Computed values

Within r2SCAN shifted to the HSE06 gap, BaI₂·2H₂O (C2/c, monoclinic) is found to have a refractive index at 589 nm (along c) of 1.91, a refractive index at 589 nm (along b) of 1.93 and a refractive index at 589 nm (perpendicular to the bc plane) of 1.95.